Simulation summary

DFT (PBEsol) gives Tl<sub>3</sub>La<sub>3</sub>Se<sub>2</sub>STe<sub>3</sub> (Cm) an incompressibility of 34 GPa.